Crystal, Space group, Functional, Result
Pd6AlTe, P4/mmm, r²SCAN, L* (CIELAB colour) 83; CIE a* 1; CIE 1976 b* coordinate 1; CIELAB chroma C* 1
Tl3PaS4, No. 65, r²SCAN+rVV10, mean Bader atomic volume of thallium 30.7 Å³; mean Bader atomic volume of protactinium 19.3 Å³; mean Bader atomic volume of sulfur 28.5 Å³
AgAs3S5, C2/m, r²SCAN, electron effective mass along b 0.17 mₑ; electron effective mass m* along a direction tilted 3° from the reciprocal axis a* 0.22 mₑ; conduction-band effective mass at 3° from the c axis 0.84 mₑ
Ba10YBi9O30, P-1, r²SCAN, m_e* (DOS) 1.6 mₑ; N_C (300 K) 4.9e+19 per cm³; E_CB2 − E_CB1 0.18 eV; valence-band hole effective mass 0.84 mₑ; hole DOS mass m_dh 1.7 mₑ; effective valence band density of states (300 K) 5.4e+19 per cm³
InGaSeS, No. 164, r²SCAN+rVV10, electron band mass 0.16 mₑ
K2CuAsCl6, No. 5, r²SCAN+rVV10, number of electrons in occupied 3p states per K atom 6.0; centre of gravity of the occupied K 3p states with respect to the top of the valence band -13.79 eV; number of electrons in occupied 3d states per Cu atom 9.8; centre of gravity of the occupied Cu 3d states with respect to the top of the valence band -1.08 eV; number of electrons in occupied 4s states per As atom 1.6; centre of gravity of the occupied As 4s states with respect to the top of the valence band -9.72 eV
C15H10F3NO2, No. 4, r²SCAN+rVV10 shifted to the HSE06 gap, static refractive index n(0) 1.83; electronic part of the relative permittivity (ε_el) 3.35; real refractive index (589 nm) 1.91; optical birefringence (λ → ∞) 0.196; Δn at 589 nm 0.215; constringence 13
FrAtBr2, No. 166, r²SCAN+rVV10, electron band mass 0.71 mₑ
Nb2Ru3Zn, Cmmm, r²SCAN, shortest Nb–Ru bond length 2.61 Å; shortest Ru–Zn bond length 2.69 Å
CaLa5In4, No. 123, r²SCAN, electronic density of states at the Fermi level N(E_F) 0.78 per eV per atom
Tl3Er3ZrSe8, No. 166, r²SCAN+rVV10, shortest Zr–Se bond length 2.73 Å; shortest Er–Se bond length 2.81 Å; shortest Tl–Se bond length 3.26 Å
2H-NbSe2, P63/mmc, r²SCAN+rVV10, real dielectric function ε_1(633 nm) 10; imaginary part of the relative permittivity at 633 nm 5.5
YIrZn4, F-43m, r²SCAN, shortest Zn–Zn bond length 2.51 Å; shortest Ir–Zn bond length 2.96 Å; shortest Y–Zn bond length 2.97 Å
triclinic (NH4)2Mo4O13, -, r²SCAN+rVV10, electron band mass 13.00 mₑ
SrCu2F6, No. 12, r²SCAN+U, number of electrons in occupied 3d states per Cu atom 9.1; centre of gravity of the occupied Cu 3d states with respect to the top of the valence band -2.75 eV; number of electrons in occupied 2p states per F atom 5.7; centre of gravity of the occupied F 2p states with respect to the top of the valence band -2.88 eV
Sr3Gd4O9, R3, r²SCAN, incompressibility 113 GPa